## monoclinic ZrO2 (P21/c), N on O's site next to interstitial F, charge -1, spin 1/2, on the O site with 3 Zr at a mean 2.09 Å, about C1 symmetry, nucleus: Zr with 6 O at 2.05 to 2.32 Å and 1 N at 2.18 Å, 2.18 Å from the atom with the most spin
HSE06 hybrid DFT results
remark: this charge is never the stable one; the isotropic part is numerically unsure by about 3 MHz; the isotropic part lacks core polarization
⁹¹Zr Fermi contact term A_iso: 9.27 MHz